First-principles data

hybrid DFT (HSE06) run on Na2ZrTe3 (space group C2/m) finished: calculated smallest valence-to-conduction band separation at the same k-point = 1.55 eV, calculated band gap including spin-orbit coupling = 1.06 eV
r2SCAN+rVV10 run on KCr3S5 (space group C2/m) finished: largest atom-resolved magnetic moment = 2.74 Bohr magnetons, magnetisation μ0M = 0.00 T, energy advantage of parallel spin alignment over the best alternative arrangement = -20 meV per magnetic atom
DFT (r2SCAN) run on Nb4GaAlC2 (space group P-6m2) finished: formation energy from the elements = -0.60 eV atom⁻¹
the study of a defect (r2SCAN, against HSE06's band edges) run on chalcopyrite AgInS2, Mo at the Ag position (MoAg) finished: defect formation energy (DFE) with EF at the center of the band gap, under defect-favoring growth conditions = 3.05 eV